At the rev-vdW-DF2 level, the band of the bend of OH bonded to Si (mixed with the Si-O stretch of OH bonded to Si; motion of the slab's own bonds; the higher in wavenumber of 2 such; one mode per cell) at the reacting site after the step Mg-O-H* + HfCl4 → Mg-O-HfCl3* + HCl (earlier: MgCp2 binds at O-H and loses Cp as CpH, then H2O replaces the grafted group's Cp with OH, releasing CpH) on SiO2(101) (α-cristobalite, 4.9 single silanols/nm²) (computational cell 1.6 nm² in area) (remark: not checked against measurements; the product may have lower forms) shows an absolute IR intensity A per cell (E-field perpendicular to the surface) of 16 km/mol. At the r2SCAN+rVV10 level, the band of the As-H stretch of AsH2 bonded to Si (the lower in wavenumber of 2 such; one mode per cell) at the reacting site after the step AsH3(g) → AsH2* + H* (at neighbouring atoms of two dimers in one row (bare Si and bare Ge)) on bare Si(001)-2×1 (computational cell 2.4 nm² in area) (remark: not checked against measurements; the product may have lower forms) shows an absolute IR intensity A per cell (E-field perpendicular to the surface) of 0.6 km/mol.